Simulation summary

compound, case, method, remark, solute–vacancy binding energy for an adjacent Mo vacancy (positive = attraction) [eV]
Ge-for-Mo substitution in amorphous MoN, mean over sites, RPBE on r²SCAN geometries, not checked against measurements; a learned potential made the glass; sites were chosen for an easy hop of the host's atom, 0.39